Within HSE06 ΔSCF on r²SCAN geometries, a Ga atom (with a share of the trapped electrons; neighbours O at 1.91, 1.93, 2.06 and 2.23 Å; nearest metal In at 2.68 Å; 1.56 Å from the defect) at an O vacancy (charge 0; the missing O was bonded to 1 In and 2 Ga; nearest metals Ga at 1.6 Å, In at 1.7 Å, Ga at 2.4 Å, Zn at 2.6 Å and In at 3.4 Å) in a-In–Ga–Zn–O with cation ratio In:Ga:Zn = 3:1:1 (remark: not checked against measurements; a learned potential made the glass) is found to have a core-level Ga 2p binding-energy shift (relative to its element's mean in the defect-free film) of 0.02 eV. gaseous Sn(NH2)3 (name: triamidotin) was studied in ωB97M-V//ωB97X-D3(BJ) (remark: not checked against measurements), where its vertical ionization energy equals 7.56 eV, its vertical electron affinity equals 1.39 eV, its adiabatic electron affinity equals 2.00 eV and its anion vertical detachment energy equals 2.40 eV. N on O's site in amorphous In-Ga-Zn oxide (In:Ga:Zn = 1:4:1) (at an O site originally bonded to Ga at 1.85 Å, Ga at 1.91 Å, Ga at 2.01 Å) was studied in HSE06 (relaxed in HSE06) (remark: a learned potential made the glass; not checked against measurements, and a related check on crystals missed; one site in one model), where its reaction energy of filling the O vacancy (negative if favourable) (from ½N2, charge 0 when empty and -1 when filled, Fermi level at the conduction band minimum) equals -0.33 eV and its reaction energy of filling the O vacancy (negative if favourable) (from ½N2, charge +2 when empty and -1 when filled, Fermi level at the conduction band minimum) equals -0.46 eV. Within transition-state theory on optB88-vdW//r²SCAN+rVV10, the reaction SiMe3(NEt2) → C7H18NSi* + H* (by C-H scission, on the surface's metal atoms; SiMe3(NEt2) = (diethylamino)trimethylsilane) on pristine TiN(100) (1.16 nm² supercell, gas pressure 10 Pa) (remark: r2SCAN+rVV10 missed its lab check on sticking probabilities; assumes that the H is carried off; with estimated vibrations) is found to have a log10 of the net rate per site in s⁻¹, ignoring competing reactions (150 °C) of -10.0, a log10 of the net rate per site in s⁻¹, ignoring competing reactions (250 °C) of -8.4, a log10 of the net rate per site in s⁻¹, ignoring competing reactions (350 °C) of -7.3 and a log10 of the net rate per site in s⁻¹, ignoring competing reactions (450 °C) of -6.4. Within HSE06 (partly with r²SCAN force constants) + T-matrix and Boltzmann transport, a molybdenum-for-zinc substitution in zinc(II) oxide (net charge +4 per defect, number density 1 x 10^20/cm^3, scattering by free charge carriers excluded) (remark: the same calculation in r2SCAN missed its lab check on dopants that give free carriers; the defect's scattering is probably a little low; the change in the bonds probably reaches beyond the atoms calculated; the longest shear waves are probably too slow; rough, as an atom is too loosely held to be harmonic) is found to have a mean phonon-defect scattering rate from the force-constant change alone (0.5 THz) of 0.42 ns⁻¹ and a mean phonon-defect scattering rate from the force-constant change alone (1 THz) of 6.7 ns⁻¹. the gas-phase dissociation IrCp(CO)2 → IrCp(CO) + CO was studied in B2GP-PLYP-D3(BJ)//ωB97X-D3(BJ) (remark: not checked against measurements; a ground state's spin is unsure), where its bond dissociation energy at 0 K equals 3.24 eV. the breaking of the Si–N bond by aqueous H3PO4 in a Si(OSiH3)2(NH2)-NHSiH3 cluster representing silicon oxynitride (associative pathway, 3 additional explicit waters, etchant concentration 1 mol/L) was studied in ωB97M-V/SMD//B3LYP-D4 (remark: this method missed its lab check), where its electronic energy of the product complex relative to the separated reactants equals -104.5 kJ/mol. Within DFT (r2SCAN), an O atom (bonded to 2 In and 1 Ga; 3.38 Å from the defect) at interstitial H (charge -1; as a hydroxyl; nearest metals In at 2.6 Å, In at 2.6 Å, In at 2.7 Å, Ga at 2.8 Å and Ga at 2.9 Å) in amorphous InGaO_x (In/Ga = 3/1) (remark: such values missed their lab check; a learned potential made the glass; it may ionize in a larger cell; metals trap two of the electrons, and in HSE06 such forms are almost never as stable as charge +1) is found to have a quadrupole coupling C_Q of ¹⁷O of 6.15 MHz and a field-gradient asymmetry η of 0.33. The reaction O(surface) + Cl2(g) → 2 Cl(surface) + 1/2 O2(g) on initially bare NiO(100), after replacing 2.9 O per nm² by 2 Cl each (surface area of 1.38 nm² per cell) was studied in HSE06//r²SCAN+rVV10 (remark: not checked against measurements; a rebuilt layer, which a real surface needn't reach), where its mean reaction energy (from zero up to this coverage) equals -0.51 eV. Within ωB97X-D3(BJ), the gas-phase reaction MoOF4 + SiH3NHSiH3 → Mo(N(SiH3)2)(OH)F4 (second reactant: a molecular model of an imide bridge; surface modeled: silicon nitride) is found to have a H-N distance (broken bond, in the product) of 3.64 Å, a H-N Mayer bond order (broken bond, in the product) of 0.00, a Mo-N distance (new bond in the product) of 1.88 Å, a Mo-N Mayer bond order (new bond in the product) of 1.22, a H-O distance (new bond in the product) of 0.97 Å and a H-O Mayer bond order (new bond in the product) of 0.92. Within hybrid DFT (HSE06), an N dangling bond (backed by two Si) with O in place of the N near the interface of Si4O5N2 on Si(001) (3.7 Å into the amorphous Si4O5N2 from interface 2) (remark: one site in one model; shallow levels aren't counted) is found to have a stable charge across the gap of Si of 0.00 e. Within HSE06 on r²SCAN geometries, P-4m2 Si3Ge with 7.5×10²⁰ Te atoms/cm³ occupying 2.08% of the Si positions (ordered alloy, periodic array of neutral dopants, site beside 2 Si and 2 Ge, at the undoped r2SCAN lattice, site symmetry mm2, no spin-orbit coupling) (remark: not checked against measurements; another form is close in energy, and other methods may prefer it) is found to have a number of free electrons per dopant of 2. A complex of a carbon interstitial defect and a fluorine interstitial defect in silicon (Q = 0, S = 1/2, point group ~Cs) was studied in DD-PBE0 on HSE06 geometries (remark: sensitive to the k-mesh), where its net spin on all the C atoms equals 0.51 electrons, its net spin on all the F atoms equals 0.00 electrons and its net spin on all the Si atoms equals 0.49 electrons. Within HSE06//r²SCAN+rVV10, hydroxylated m-HfO2(001) (7.6 bridging OH nm⁻²) (surface area of 1.05 nm² per cell) is found to have a highest occupied level of the slab (relative to vacuum) of -7.82 eV and a lowest unoccupied level of the slab (relative to vacuum) of -1.85 eV. Within HSE06 on r²SCAN geometries, an O atom (neighbours Ga at 1.88 Å (which has 4 O), Ga at 1.95 Å (4 O), Ga at 2.02 Å (4 O); 1.68 Å from the defect) at an O vacancy (charge +2; the missing O was bonded to 1 In and 2 Ga; nearest metals Ga at 1.9 Å, Ga at 2.0 Å, In at 2.4 Å, Ga at 3.3 Å and Ga at 3.5 Å) in InGaZnO4 (amorphous, low density, 4.75 g/cm³) (remark: such values missed their lab check; a learned potential made the glass) is found to have a quadrupole coupling C_Q of ¹⁷O of 6.03 MHz and a field-gradient asymmetry η of 0.29. the gas-phase reaction Rh(acac)3 → Rh(acac)2(CH3) + CH3C(O)CHCO (acac: acetylacetonate) was studied in RPBE//PBE0-D3(BJ) (remark: the same calculation in ωB97M-V missed its lab check on main-group barriers; a bond opens before this saddle, over an unknown barrier), where its activation enthalpy at 298 K (one step) equals 224.1 kJ/mol. The reaction Mo(CO)6 → Mo(CO)6* (between the inhibitors) at a full inhibitor layer of 2,2,6,6-tetramethyl-3,5-heptanedione (enol) (bound by Hthd → C11H19O2* + ½ H2; 1.3 per nm²) on bare W(110) (1.48 nm² cell) was studied in optB88-vdW//r²SCAN+rVV10 (remark: not checked against measurements), where its reaction energy (from the separated reactants to the adsorbed products) equals -2.90 eV. the isolated neutral Mg–Pb diatomic system (state: lowest found, energy reference: free atoms) was studied in scalar-relativistic Hartree-Fock (remark: not checked against measurements), where its interaction energy (0.25 Å apart) equals 9318.3 eV, its interaction energy (0.3 Å apart) equals 5996.8 eV, its interaction energy (0.35 Å apart) equals 4055.1 eV, its interaction energy (0.4 Å apart) equals 2842.6 eV, its interaction energy (0.45 Å apart) equals 2037.0 eV and its interaction energy (0.5 Å apart) equals 1484.8 eV. the gas-phase reaction NiCl2 + NH3 → NiCl(NH2) + HCl was studied in PBE0-D3(BJ) (remark: not checked against measurements; the saddle lies below the separated products; the barrier from the reactants' complex may be much higher), where its activation enthalpy at 298 K (one step, from separated reactants) equals 64.6 kJ/mol and its activation entropy at 298 K and 1 bar (one step, from separated reactants) equals -112 J/(mol K). Within ωB97X-D3(BJ), gaseous SiCl2(NEtMe)⁻ (singlet, anion of: dichloro(ethylmethylamido)silicon) is found to have a zero-point energy of 3.094 eV. wz-AlN:Ca,Si with 16.7% Ca and 16.7% Si as percentages of all cation sites ((0001) film, in-plane biaxial strain -1%, a single quasi-random Al32Ca8Si8N48 configuration) was studied in DFT-LDA (remark: not checked against measurements), where its lattice constant a equals 3.130 Å and its lattice constant c equals 5.072 Å. CH3C(C)CH surface species on a TaSi2(10-12) slab with silicon termination was studied in rev-vdW-DF2, where its shortest bond from adsorbate C to surface Si equals 1.87 Å, its shortest bond from adsorbate C to surface Ta equals 2.21 Å, its longest C-C bond length within the adsorbate equals 1.51 Å and its C-H bond length within the adsorbate equals 1.10 Å. Within B3LYP-D4/C-PCM, the first intermediate in the aqueous oxidation of the Si-H bond of Si(NH2)3-H (a cluster model of hydrogen-rich nitride or polysilazane) by H2O2 (3 further explicit waters, etchant at 1 mol/L, multistep oxidation; at this point: adduct) is found to have a Si-H distance (bond to the leaving group) of 1.489 Å, a Si-O distance (new bond) of 1.791 Å and an angle between the new bond and the bond to the leaving group of 85 degrees. Within HSE06 on r²SCAN geometries (VASP), As_P at the (111) CTB in cubic gallium(III) phosphide (space group F-43m) (rotation twin, q = 0, ΔE = E(defect at twin) − E(defect in bulk)) (remark: not checked against measurements) is found to have a site energy (1.2 Å from the fault's middle towards the cation face, in hexagonal stacking) of -0.008 eV and a site energy (2.0 Å from the fault's middle towards the anion face, in cubic stacking) of -0.001 eV.